DFT results

When orthorhombic Ga3PN2 (Cmc2_1, no. 36) (lattice fixed to that of Ga3AsN2) is calculated with TASK, the computed smallest direct gap is 2.700 eV.

We ran r2SCAN on monoclinic In3AlBi4 (Pm, no. 6) (remark: without LO-TO splitting) and found that its highest zone-center phonon frequency is 267 cm-1.

When orthorhombic Ti2Co3Al (Cmmm, no. 65) is calculated with PET-OMat-S (machine-learned potential), the shear modulus (Hill average) is 78.66 GPa, the Young's modulus (Hill average) is 203.2 GPa, the Poisson's ratio (Hill average) is 0.292, the longitudinal speed of sound in a polycrystal is 6.414 km/s, the transverse speed of sound in a polycrystal is 3.477 km/s and the elastic Debye temperature is 494.6 K.

When trigonal HfSeTe (P3m1, no. 156) (at 4.5 GPa) is calculated with rVV10, the volume is 26 Å³/atom.